First-principles data

r2SCAN+rVV10 run on monoclinic C₂H₁₀Br₂N₄OS₂ (P2/c) finished: splitting of the top two valence bands = 0.00 eV
r2SCAN+rVV10 run on monoclinic Cs₂CaCe₂S₆ (C2/m) finished: electric field gradient Vzz at Cs = -12.5 ×10²¹ V/m², Cs-site field-gradient asymmetry parameter = 0.15, absolute value of eQV_zz/h at the cesium nucleus = 1.04 MHz, highest Cs NQR frequency = 0.222 MHz, electric field gradient Vzz at Ca = 1.40 ×10²¹ V/m², Ca-site field-gradient asymmetry parameter = 0.25